BaNb₆ZnO₉ (space group Cm, #8), close pair / r2SCAN / electronic DOS in a window of about ±0.4 eV centered on the Fermi energy: 0.221 states/eV per atom
Sc4AsSb2Bi (space group P2/m), neutral Sb vacancy (site 2 of 2), 32-atom cell / LDA / electronic DOS in a window of about ±0.4 eV centered on the Fermi energy: 0.320 states/eV per atom
Hf₃Zr₅C₂N₂ (space group C2, #5) / vdW-DF-cx (remark: doubtful: it includes the strain energy of another functional's geometry) / formation energy per atom: -1.10 eV per atom
alumina (space group P2₁/c, #14), (010)-oriented surface, 6.0 Å film / HSE06+BSE / electron–hole binding energy of the lowest direct excitonic state: 1.671 eV / excitation energy of the lowest-lying bright excitonic state: 3.945 eV
LiBeN (space group P2₁/c, #14), germanium-for-nitrogen substitution, 1 in 16 / MS0 / net spin magnetisation per cell: 1 μ_B / maximum spin magnetic moment on a single atom: 0.302 μ_B
MnCoPt₂Ni₂ (space group P2/m, #10), (001)-oriented surface, 12.7 Å film / r2SCAN / E_vac − E_F: 4.85 eV
ScZrSnC (space group P6̄m2, #187), (112̄0)-oriented surface, 8.3 Å film / r2SCAN+D3(BJ)-ATM / E_vac − E_F: 3.35 eV
VCr₂Mn (space group F4̄3m, #216), (110)-oriented surface, 6.0 Å film / PBEsol (remark: doubtful) / magnetization M: 0.13 μB/atom
Heusler TiPd2Sn (space group Fm-3m), (110) surface, 4.5 Å film / PET-MAD-S 1.6 (machine-learned potential) / surface energy per unit area: 1.22 J m-2
EuRhSi₃ (space group I4mm, #107), neutral vacancy on the silicon sublattice (4-fold site), 25-atom cell, from the pure elements / PBEsol / defect formation enthalpy ΔH_f: 2.31 eV
Sr₂NbN₃ (space group C2/c, #15), (001)-oriented surface, 6.2 Å film / sX-LDA / calculated smallest direct gap: 2.010 eV
Hf2ZrNi (space group P4/mmm) / r2SCAN / electronic DOS in a window of about ±0.2 eV centered on the Fermi energy: 0.868 states/eV per atom / average Fermi velocity: 3.120 10⁵ m/s
Al₄N₃P (space group Cmc2₁, #36), oxygen-for-nitrogen substitution (site 1 of 2), 1 in 18 / r2SCAN+D4 (remark: doubtful: it includes the strain energy of another functional's geometry) / substitutional energy: -1.36 eV
Mg₃YSc₃ (space group P6₃/m, #176), (0001)-oriented surface, 7.8 Å film / r2SCAN+D3(BJ)-ATM / electronic DOS in a window of about ±0.2 eV centered on the Fermi energy: 1.687 states/eV per atom
Ga₁₃Si₂Al₅B₅As₂₅ (space group Cm, #8), middle pair / HSE06 / calculated widest gap in the density of states around E_F: 1.303 eV / calculated energy gap between occupied and unoccupied states: 0.000 eV
Sr₄MgZn₃ (space group Pmm2, #25) / WC / electronic DOS in a window of about ±0.4 eV centered on the Fermi energy: 0.874 states/eV per atom
Zr₆B₂CS₃ (space group P1̄, #2), neutral carbon-on-boron antisite, 36-atom cell, from the pure elements / r2SCAN+SOC (remark: doubtful: it includes the strain energy of another functional's geometry) / defect formation enthalpy ΔH_f: -0.62 eV
HfZr3P4 (space group Pm-3m), Sb substituting for P (next to 2 Hf and 4 Zr), 1 in 16 / LDA (remark: doubtful: it includes the strain energy of another functional's geometry) / substitutional energy: 2.19 eV
calcium diselenite (space group C2/c, #15), (001)-oriented surface, 8.0 Å film / r2SCAN / IP: 6.62 eV
magnesium orthosilicate (space group P3̄m1, #164), platinum-for-magnesium substitution (site 2 of 2), 25% Pt / r2SCAN+D3(BJ) / net spin magnetisation per cell: 2 μ_B / maximum spin magnetic moment on a single atom: 1.307 μ_B
K₂AuCoO₄ (space group Amm2, #38), (010)-oriented surface, 8.8 Å film / PBEsol / maximum spin magnetic moment on a single atom: 1.509 μ_B
ZrTiZn4 (space group F-43m), Li substituting for Zn, 1 in 16 / HSE06 (remark: doubtful) / net spin magnetisation per cell: 11.09 μ_B
BaMgAg₂In (space group I4̄m2, #119), (100)-oriented surface, 6.8 Å film / LDA (remark: doubtful: it includes the strain energy of another functional's geometry) / surface energy per unit area: 0.77 J m-2
Y₆SiS₅ (space group C2/m, #12) / TM (remark: doubtful: it includes the strain energy of another functional's geometry) / formation energy per atom: -2.00 eV per atom
vysotskite (palladium sulfide) (space group P4₂/m, #84), chlorine-for-sulfur substitution, 1 in 16 / r2SCAN+D3(BJ)-ATM / substitutional energy: 0.43 eV
YRh₂Ga₂ (space group P4/nmm, #129), (100)-oriented surface, 4.2 Å film / BEEF-vdW / calculated band gap: 0.00 eV
Ti2WNi (space group P4/mmm), (110) surface, 10.9 Å film / EAM (force field) / surface energy per unit area: 1.80 J m-2
V4SbSe8 (space group F-43m), (001) surface, 10.2 Å film / PBEsol / E_vac − E_F: 4.74 eV
Zr6NO2 (space group Pnnm), (001) surface, 9.7 Å film / r2SCAN / surface energy per unit area: 1.84 J m-2
CsCdZn₃As₃ (space group Pmm2, #25), mercury-for-zinc substitution (site 2 of 3), 1 in 12 / BEEF-vdW / substitutional energy: 0.94 eV
Ir₄MgCd₂Si (space group Amm2, #38) / r2SCAN+SOC (remark: doubtful: it includes the strain energy of another functional's geometry) / formation energy per atom: -0.13 eV per atom
SrMg₂SbBi (space group Cm, #8) / r2SCAN / atomic volume: 31.2 Å³ per atom